When V2LiF5 (Imm2) is calculated with r²SCAN+U, the crystal density is 3.66 g/cm3 and the signed distance to the hull of all other phases (positive above) is 39 meV/atom.
When Mo2Te3S (Cm) is calculated with r²SCAN+D4, the crystal density is 6.83 g/cm3, the signed distance to the hull of all other phases (positive above) is 112 meV/atom and the DOS at the Fermi level is 0.18 per eV per atom.
We ran r²SCAN on ScIn (P4/mmm) and found that its crystal density is 5.96 g/cm3, its signed distance to the hull of all other phases (positive above) is -62 meV/atom, its cohesive energy Ec is 3.77 eV per atom and its DOS at the Fermi level is 0.54 per eV per atom.
When MnIr2Sb (I4/mmm) is calculated with r²SCAN, the crystal density is 15.02 g/cm3, the signed distance to the hull of all other phases (positive above) is 200 meV/atom, the cohesive energy Ec is 5.21 eV per atom and the DOS at the Fermi level is 0.31 per eV per atom.
When AlGd3O6 (Cmc2_1) is calculated with PBE, the crystal density is 7.10 g/cm3, the signed distance to the hull of all other phases (positive above) is 8 meV/atom and the cohesive energy Ec is 6.67 eV per atom.
We ran r²SCAN+rVV10 on CdRbAs (P-6m2) and found that its crystal density is 4.76 g/cm3, its signed distance to the hull of all other phases (positive above) is 38 meV/atom and its cohesive energy Ec is 2.24 eV per atom.
When Ga4MnKCsO9 (Cm) is calculated with r²SCAN+U, the crystal density is 5.16 g/cm3.
We ran r²SCAN+rVV10 on HgCdTe2 (Pbam) and found that its crystal density is 6.98 g/cm3 and its cohesive energy Ec is 2.09 eV per atom.